First-principles data

[DFT-HSE06] Si4O5N2/Si(001), Si dangling bond (backed by three Si, a centre of the Pb family) near the interface, 0.9 Å from interface 1 on the Si side (remark: one site in one model): spin-only total magnetic moment of the supercell, charge state +1 = 0.00 μ_B, d_min of the Si atom (bond to Si, q = +1) = 2.293 Å, IAO charge of the Si atom, charge state +1 = 0.20 e
[DFT-HSE06] Ni adatom defect on a suspended 1T-HfSe2 monolayer (remark: such sites, shapes and spins missed their lab check): total spin moment, charge state -1 = 1 μ_B, shortest Ni–Se interatomic distance at charge -1 = 2.29 Å, vertical distance of Ni above the outermost atomic plane, charge -1 = 0.12 Å, atomic charge of Ni by Bader partitioning, total charge -1 = -0.09 e, total spin moment, charge state -2 = 0.0 μ_B, shortest Ni–Se interatomic distance at charge -2 = 2.30 Å
[DFT-HSE06] an N dangling bond (backed by three Ga) near the interface of Si3N4 on the polar faces of GaN, 1.1 Å into the GaN from interface 2, the N face, (000-1), of GaN against Si3N4 (remark: one site in one model): spin-only total magnetic moment of the supercell, charge state 0 = 1 μ_B, N–Ga bond length, the shortest bond of the N atom, in charge state 0 = 1.913 Å, IAO charge of the N atom, charge state 0 = -0.58 e, maximum Hirshfeld spin moment on a single atom (N), charge state 0 = 0.75 μ_B
[DFT-HSE06] V_O with added S near the a-HfO2/a-In2O3 interface, depth in a-HfO2 = 2.0 Å, relative to interface 1 (remark: one site in one model): spin-only total magnetic moment of the supercell, charge state +2 = 0.00 μ_B, S–O bond length, the shortest bond of the S atom, in charge state +2 = 1.637 Å, IAO charge of the S atom, charge state +2 = 0.18 e